{"compound": "MgAsS3", "space_group": "#12", "method": "r²SCAN+rVV10", "formation energy [eV/atom]": -0.70}